DFT results

GaAlSe3 [Cmc21] was studied in HSE06+D3(BJ), where its calculated bandgap energy equals 2.62 eV.